Co3FeNi2 in P3m1 | MACE-MPA-0 (machine-learned potential) (remark: without LO-TO splitting) | maximum zone-center phonon frequency (no LO-TO splitting): 251 1/cm
In3Ga2PSb4 in Imm2 | PET-MAD-S 1.6 (machine-learned potential) (remark: without LO-TO splitting) | maximum zone-center phonon frequency (no LO-TO splitting): 291 1/cm
Ca2Ir4ZnSi3 in P-4m2 | PET-OMAD-S (machine-learned potential) (remark: without LO-TO splitting) | maximum zone-center phonon frequency (no LO-TO splitting): 449 1/cm
ZrFeCoIn in F-43m | DFT-r2SCAN (remark: without LO-TO splitting) | maximum zone-center phonon frequency (no LO-TO splitting): 235 1/cm
Ru2Cu3PtAl6 in P4/mmm | PET-OMat-S (machine-learned potential) (remark: without LO-TO splitting) | maximum zone-center phonon frequency (no LO-TO splitting): 403 1/cm
Pb2CN2Cl2 in C2/m | DFT-r2SCAN (remark: without LO-TO splitting) | maximum zone-center phonon frequency (no LO-TO splitting): 2007 1/cm
Zn2GeSiP4 in I-4 | SevenNet-0 (machine-learned potential) (remark: without LO-TO splitting) | maximum zone-center phonon frequency (no LO-TO splitting): 375 1/cm
IrAu7 in Fm-3m | DFT-PBEsol (remark: without LO-TO splitting) | maximum zone-center phonon frequency (no LO-TO splitting): 167 1/cm
TaW3S8 in P-6m2 | GFN1-xTB (tight binding) (remark: doubtful: it relaxed to a cell whose proportions differ from the given one's by over 8%; without LO-TO splitting) | maximum zone-center phonon frequency (no LO-TO splitting): 448 1/cm
Li2MgSiS2Te2 in C2 | DFT-PBEsol (remark: without LO-TO splitting) | maximum zone-center phonon frequency (no LO-TO splitting): 502 1/cm
H8Zn3P2O12 in P21/c | CHGNet 0.3.0 (machine-learned potential) (remark: without LO-TO splitting) | maximum zone-center phonon frequency (no LO-TO splitting): 3252 1/cm
ZrPt5Ag2 in I4/mmm | MACE-MPA-0 (machine-learned potential) (remark: without LO-TO splitting) | maximum zone-center phonon frequency (no LO-TO splitting): 184 1/cm
Al5Cd in Pmma | DFT-PBEsol (remark: without LO-TO splitting) | maximum zone-center phonon frequency (no LO-TO splitting): 300 1/cm
monoclinic La2Ti2O7 | DFT-r2SCAN (remark: without LO-TO splitting) | maximum zone-center phonon frequency (no LO-TO splitting): 796 1/cm
YCu2Sb in P63/mmc | PET-OMat-S (machine-learned potential) (remark: without LO-TO splitting) | maximum zone-center phonon frequency (no LO-TO splitting): 173 1/cm
AsNS2Cl6 in Immm | PET-OMAD-S+D3(BJ) (machine-learned potential) (remark: without LO-TO splitting) | maximum zone-center phonon frequency (no LO-TO splitting): 1496 1/cm
InAl5P2As4 in P3m1 | GFN1-xTB (tight binding) (remark: without LO-TO splitting) | maximum zone-center phonon frequency (no LO-TO splitting): 435 1/cm
Ba2PbBi2 in Cmc21 | PET-OMat-S (machine-learned potential) (remark: without LO-TO splitting) | maximum zone-center phonon frequency (no LO-TO splitting): 99 1/cm
MnRu2PdCo2 in P4mm | rVV10 (remark: not the ground state; without LO-TO splitting) | maximum zone-center phonon frequency (no LO-TO splitting): 252 1/cm
Ni7GeSi6 in P4/mmm | MACE-MPA-0 (machine-learned potential) (remark: without LO-TO splitting) | maximum zone-center phonon frequency (no LO-TO splitting): 345 1/cm
CaCu2Te2 in P-3m1 | DFT-PBEsol (remark: without LO-TO splitting) | maximum zone-center phonon frequency (no LO-TO splitting): 193 1/cm
ZrFe2Sb in P63/mmc | PET-OMat-S (machine-learned potential) (remark: not the ground state; without LO-TO splitting) | maximum zone-center phonon frequency (no LO-TO splitting): 236 1/cm
Ni2AgCu5 in C2/m | PET-OMat-S (machine-learned potential) (remark: without LO-TO splitting) | maximum zone-center phonon frequency (no LO-TO splitting): 268 1/cm
Fe2Al3Ga in C2 | DFT-PBEsol (remark: without LO-TO splitting) | maximum zone-center phonon frequency (no LO-TO splitting): 483 1/cm
BaZnCd6 in P4/mmm | DFT-HSE06 (remark: without LO-TO splitting) | maximum zone-center phonon frequency (no LO-TO splitting): 151 1/cm
Au2InGaS4 in I-42m | PET-MAD-S 1.6+D3(BJ) (machine-learned potential) (remark: without LO-TO splitting) | maximum zone-center phonon frequency (no LO-TO splitting): 341 1/cm
Rb2NbBr2I4 in I4/mmm | DFT-PBEsol (remark: without LO-TO splitting) | maximum zone-center phonon frequency (no LO-TO splitting): 242 1/cm
C13H6F4O4Te in P212121 | r²SCAN+D3(BJ) (remark: without LO-TO splitting) | maximum zone-center phonon frequency (no LO-TO splitting): 3248 1/cm
TiW3S7Te in P3m1 | rVV10 (remark: without LO-TO splitting) | maximum zone-center phonon frequency (no LO-TO splitting): 403 1/cm
C13H12N2O2 in P-1, at 1 GPa | rVV10 (remark: without LO-TO splitting) | maximum zone-center phonon frequency (no LO-TO splitting): 3139 1/cm
MgSc2Fe in P4/mmm | SevenNet-0 (machine-learned potential) (remark: without LO-TO splitting) | maximum zone-center phonon frequency (no LO-TO splitting): 194 1/cm
UBC in Cmcm, +1.6% biaxial strain in the (001) plane | PET-OMat-S (machine-learned potential) (remark: without LO-TO splitting) | maximum zone-center phonon frequency (no LO-TO splitting): 921 1/cm